According to HSE06, vacant Pt site in free-standing monolayer 1T-PtS2 (remark: such values missed their lab check) has a (+1/0) level relative to the valence band maximum of 0.50 eV, a (+1/0) level's depth below the conduction band minimum of 2.19 eV, an ε(+1/0) vs. vacuum of -6.52 eV, a (0/−1) level relative to the valence band maximum of 2.30 eV, a (0/−1) level's depth below the conduction band minimum of 0.39 eV and an ε(0/-1) vs. vacuum of -4.72 eV. At the r2SCAN with HSE06 band edges level, an erbium-on-silicon substitution in 4H-SiC (2a site, CN = 4 (C), d_avg = 1.88 Å) (remark: the host's gap may be too narrow; this method missed its lab check; 4f levels left out) shows a (+1/0) level relative to the valence band maximum of 0.48 eV, a (+1/0) level's depth below the conduction band minimum of 2.65 eV, a (0/−1) level relative to the valence band maximum of 0.91 eV and a (0/−1) level's depth below the conduction band minimum of 2.22 eV. Measurements on SiC (4H, P63mc) find a defect level above the valence band of 0.75 eV (for Er, donor, DLTS). According to G₀W₀@r2SCAN + r2SCAN relaxation energies, a bismuth-on-aluminum substitution in w-AlN (remark: spin-orbit coupling matters here, and is left out; the host's gap may be too narrow; not converged with the cell's size; not checked against measurements) has a (+1/0) level relative to the valence band maximum of 2.85 eV. According to r2SCAN+rVV10, substitutional defect Sn_S in an unsupported 2H-WS2 sheet one monolayer thick (remark: such values missed their lab check) has a (+1/0) level relative to the valence band maximum of 0.17 eV, a (+1/0) level's depth below the conduction band minimum of 1.80 eV, an ε(+1/0) vs. vacuum of -5.78 eV, a (0/−1) level relative to the valence band maximum of 1.38 eV, a (0/−1) level's depth below the conduction band minimum of 0.59 eV and an ε(0/-1) vs. vacuum of -4.57 eV. According to DD-RSH-CAM, an interstitial palladium atom in zinc blende InP (remark: a lower state may be missing; less sure for a partly filled d or f shell; this method missed its lab check) has a (+1/0) level relative to the valence band maximum of 0.18 eV and a (+1/0) level's depth below the conduction band minimum of 1.27 eV. At the HISS level, a substitutional cobalt dopant in diamond cubic Si (spin state with total moment 1 μB for defect charge 0 and 2 μB for defect charge -1) (remark: may be a broken-symmetry spin state; this method missed its lab check) shows a (0/−1) level relative to the valence band maximum of 0.67 eV and a (0/−1) level's depth below the conduction band minimum of 0.75 eV. In the lab, Si (Fd-3m) shows a defect level above the valence band of 0.39 eV (for Co, acceptor) and a defect level below the conduction band of 0.39 eV (for Co, single acceptor, substitutional Co, n-type, DLTS and Laplace DLTS). At the HSE06 level, a cobalt-on-gallium substitution in InGaZnO4 (P2/m, No. 10) (cation-ordered phase, lowest-total-energy configuration at each defect charge) (remark: the spin is unsure; not checked against measurements) shows a (+1/0) level relative to the valence band maximum of 0.43 eV, a shift per unit pressure of the (+1/0) defect level measured from the valence band edge, ET − EV of 5 meV/GPa and a pressure derivative of the (+1/0) level depth below the conduction-band minimum of 18 meV/GPa. According to HSE06 on r2SCAN geometries, Ru interstitial in a-MgSiO3 (mean over the most stable site of each cell) (remark: not checked against measurements; a learned potential made the glass) has a (+4/+3) level relative to the valence band maximum of 0.51 eV, a (+3/+2) level relative to the valence band maximum of 1.99 eV, a (+2/+1) level relative to the valence band maximum of 2.55 eV and a (+1/−1) level relative to the valence band maximum of 3.76 eV. At the HSE06 level, an adatom of Cl on free-standing monolayer 1T-SnS2 (remark: such values missed their lab check) shows a (+1/−1) level relative to the valence band maximum of 1.65 eV, a (+1/−1) level's depth below the conduction band minimum of 0.87 eV and an ε(+1/-1) vs. vacuum of -5.79 eV. According to HSE06, the oxygen vacancy in theta-Al2O3 (most stable geometry for each charge state) (remark: its two charges lie on unlike sites or axes; not checked against measurements) has a (+2/0) level relative to the valence band maximum of 3.31 eV, a shift per unit pressure of the (+2/0) defect level measured from the valence band edge, ET − EV of -12 meV/GPa and a pressure derivative of the (+2/0) level depth below the conduction-band minimum of 57 meV/GPa. According to HSE06, an adatom of Au on free-standing monolayer MoS2 (2H) under 2% biaxial tension (remark: the carrier is lower when delocalised; such values missed their lab check) has a (0/−1) level relative to the valence band maximum of 2.12 eV, a (0/−1) level's depth below the conduction band minimum of -0.37 eV and an ε(0/-1) vs. vacuum of -4.15 eV. At the rev-vdW-DF2 level, interstitial Si inside the layer in free-standing monolayer MoSi2N4 (remark: such values missed their lab check) shows a (+2/+1) level relative to the valence band maximum of -0.58 eV, a (+2/+1) level's depth below the conduction band minimum of 2.35 eV and an ε(+2/+1) vs. vacuum of -6.16 eV. At the HSE06 level, As on O's site in HfZrO4 (P21) (an ordered alloy, on the 2a site with 2 Zr + 1 Hf + 1 O neighbours at a mean 2.21 Å) (remark: the host's gap may be too narrow; not checked against measurements) shows a (+5/+3) level relative to the valence band maximum of 2.29 eV, a (+5/+3) level's depth below the conduction band minimum of 3.45 eV, a (+3/+1) level relative to the valence band maximum of 2.66 eV and a (+3/+1) level's depth below the conduction band minimum of 3.09 eV. According to HSE06, a copper-on-zirconium substitution in monoclinic ZrO2 (most stable geometry for each charge state) (remark: the spin is unsure; not checked against measurements) has a (−1/−2) level relative to the valence band maximum of 1.43 eV, a shift per unit pressure of the (-1/-2) defect level measured from the valence band edge, ET − EV of 17 meV/GPa and a pressure derivative of the (-1/-2) level depth below the conduction-band minimum of -20 meV/GPa. At the r2SCAN with HSE06 band edges level, W on Al's site in ScAl7N8 (Cm) (an ordered alloy, on the 2a site with 4 N neighbours at a mean 1.91 Å) (remark: spin-orbit coupling matters here, and is left out; less sure for a partly filled d or f shell; the host's gap may be too narrow) shows a (+2/+1) level relative to the valence band maximum of 2.58 eV, a (+2/+1) level's depth below the conduction band minimum of 2.77 eV, a (+1/0) level relative to the valence band maximum of 3.72 eV, a (+1/0) level's depth below the conduction band minimum of 1.63 eV, a (0/−1) level relative to the valence band maximum of 4.50 eV and a (0/−1) level's depth below the conduction band minimum of 0.84 eV. According to DD-r2SCAN, a fluorine-on-oxygen substitution complexed with a fluorine-on-oxygen substitution in monoclinic HfO2 (most stable geometry for each charge state) (remark: the pair may not be bound; not checked against measurements) has a (+2/0) level relative to the valence band maximum of 5.71 eV, a shift per unit pressure of the (+2/0) defect level measured from the valence band edge, ET − EV of -9 meV/GPa and a pressure derivative of the (+2/0) level depth below the conduction-band minimum of 17 meV/GPa. According to rev-vdW-DF2, Cd on B's site in free-standing monolayer h-BN (remark: such values missed their lab check) has a (+1/0) level relative to the valence band maximum of -0.35 eV, an ε(+1/0) vs. vacuum of -6.32 eV, a (0/−1) level relative to the valence band maximum of 1.67 eV and an ε(0/-1) vs. vacuum of -4.30 eV. At the HSE06 level, a titanium-on-tungsten substitution in 2H-WSe2 (P6_3/mmc, No. 194) (remark: less sure for a partly filled d or f shell; this method missed its lab check) shows a (−1/−2) level relative to the valence band maximum of 0.81 eV and a (−1/−2) level's depth below the conduction band minimum of 0.70 eV. According to G₀W₀@r2SCAN + r2SCAN relaxation energies, a tantalum-on-germanium substitution in GeSi3 (P-4m2, No. 115) (alloy with an ordered atomic arrangement) (remark: spin-orbit coupling matters here, and is left out; less sure for a partly filled d or f shell; not converged with the cell's size; not checked against measurements) has a (+1/0) level relative to the valence band maximum of 0.26 eV. According to r2SCAN, an antimony-on-nitrogen substitution in beta-Si3N4 (N site in a shell of 3 Si, mean radius 1.74 Å, charge states 0 and -1 with net moments of 0 μB and 1 μB respectively) (remark: it has rearranged away from the named sites; one charge is never the lowest (negative U); this method missed its lab check) has a (0/−1) level relative to the valence band maximum of 4.24 eV and a (0/−1) level's depth below the conduction band minimum of 0.75 eV. At the DD-r2SCAN level, a rhenium-on-gallium substitution in zinc blende GaAs (F-43m, No. 216) (spin state with total moment 1 μB for defect charge +1 and 0 μB for defect charge 0) shows a (+1/0) level relative to the valence band maximum of 0.30 eV and a (+1/0) level's depth below the conduction band minimum of 1.04 eV. At the r2SCAN with HSE06 band edges level, an interstitial iron atom in wurtzite GaN (remark: a lower state may be missing; less sure for a partly filled d or f shell; the host's gap may be too narrow) shows a (+2/+1) level relative to the valence band maximum of 1.74 eV, a (+2/+1) level's depth below the conduction band minimum of 1.48 eV, a (+1/0) level relative to the valence band maximum of 2.97 eV and a (+1/0) level's depth below the conduction band minimum of 0.24 eV. At the G₀W₀@r2SCAN + r2SCAN relaxation energies level, an indium-on-magnesium substitution in rutile MgF2 (remark: the host's gap may be too narrow; not converged with the cell's size; not checked against measurements) shows a (+1/0) level relative to the valence band maximum of 8.60 eV and a (0/−1) level relative to the valence band maximum of 8.70 eV. At the DD-r2SCAN level, an interstitial hydrogen atom complexed with a carbon-on-oxygen substitution in quartz (SiO2) (P3_221, No. 154) (most stable geometry for each charge state) (remark: not checked against measurements) shows a (+1/0) level relative to the valence band maximum of 3.08 eV, a shift per unit pressure of the (+1/0) defect level measured from the valence band edge, ET − EV of 45 meV/GPa and a pressure derivative of the (+1/0) level depth below the conduction-band minimum of 84 meV/GPa. According to DD-RSH-CAM + a hydrogenic model with r2SCAN's band mass, interstitial Mg in zinc-blende ZnSe (F-43m) (remark: a lower state may be missing; this method missed its lab check) has a (+2/+1) level relative to the valence band maximum of 3.00 eV, a (+2/+1) level's depth below the conduction band minimum of 0.08 eV, a (+1/0) level relative to the valence band maximum of 3.06 eV and a (+1/0) level's depth below the conduction band minimum of 0.02 eV. According to HSE06, an interstitial chlorine atom in Cu2O (Pn-3m, No. 224) (remark: a lower state may be missing; spin-orbit coupling matters here, and is left out; may be too deep; this method missed its lab check) has a (0/−1) level relative to the valence band maximum of 0.95 eV and a (0/−1) level's depth below the conduction band minimum of 1.08 eV. According to HSE06, an interstitial ruthenium atom in c-In2O3 (remark: a lower state may be missing; less sure for a partly filled d or f shell; a charge may not be stable; an unsure finite-size correction; the carriers may be the host's own; the host's gap may be too narrow; this method missed its lab check) has a (+5/+4) level relative to the valence band maximum of 0.14 eV and a (+5/+4) level's depth below the conduction band minimum of 2.47 eV. According to r2SCAN with HSE06 band edges, an interstitial carbon atom in GaAl7N8 (Cm, No. 8) (alloy with an ordered atomic arrangement) (remark: a lower state may be missing; an unsure finite-size correction; the host's gap may be too narrow) has a (+4/+2) level relative to the valence band maximum of 0.77 eV and a (+4/+2) level's depth below the conduction band minimum of 4.46 eV. At the r2SCAN+rVV10 with HSE06 band edges level, an interstitial fluorine atom in α-GeSe (Pnma, No. 62) (remark: a lower state may be missing; a charge may not be stable) shows a (+1/−1) level relative to the valence band maximum of 0.86 eV and a (+1/−1) level's depth below the conduction band minimum of 0.50 eV. According to r2SCAN+rVV10, O adsorbed on free-standing single-layer 2H-MoTe2 (remark: the same atoms are lower as another defect; such values missed their lab check) has a (0/−1) level relative to the valence band maximum of 1.35 eV, a (0/−1) level's depth below the conduction band minimum of -0.18 eV and an ε(0/-1) vs. vacuum of -3.72 eV. According to r2SCAN, the oxygen vacancy in A-type La2O3 (O site with 4 La ligands, mean bond length 2.39 Å, net spin moment 0 μB when the charge is +2 and 1 μB when it is +1, metastable geometry at charge +1) (remark: this method missed its lab check) has a (+2/+1) level relative to the valence band maximum of 3.02 eV and a (+2/+1) level's depth below the conduction band minimum of 1.21 eV. According to DD-RSH-CAM, an interstitial chromium atom in tausonite (SrTiO3) (remark: a lower state may be missing; less sure for a partly filled d or f shell; an unsure finite-size correction; this method missed its lab check) has a (+5/+4) level relative to the valence band maximum of 0.69 eV and a (+5/+4) level's depth below the conduction band minimum of 3.58 eV.